| Compound | Symmetry | System | Functional | Density of states within about 0.2 eV of the Fermi energy [states/eV per atom] | Total energy per atom referenced to zero strain [meV atom⁻¹] | Average in-plane normal stress (+ tensile, − compressive) [GPa] |
|---|---|---|---|---|---|---|
| CoNiSi2 | P4/mmm | -3.6% biaxial strain in the (100) plane, other dimensions held | DFT-LDA | 0.442 | 44.18 | -20.64 |